Computed values

When the reaction B(GeH3)Cl2(g) + e⁻ → B(GeH3)Cl⁻(g) + Cl(g) is calculated with PBE0-D3(BJ)//ωB97X-D3(BJ) (remark: not checked against measurements; a ground state's spin is unsure), the thermochemical onset at 0 K is 4.09 eV.